Calculated properties

crystal  symmetry  method  remark  energy of mixing from Hf3NbO and Hf3TaO in the Pm-3m structure [meV/atom]
trigonal Hf9Nb2O3Ta  P-3m1  OFR2  doubtful: it includes the strain energy of another functional's geometry  -0.165